Calculated properties

| Formula | Space group | Theory | Remark | ΔH_mix relative to YTaW4 (F-43m) and YTaMo4 (F-43m) [meV per atom] |
|---|---|---|---|---|
| orthorhombic Mo2TaW2Y | No. 44 | LDA | doubtful: it includes the strain energy of another functional's geometry | 2.319 |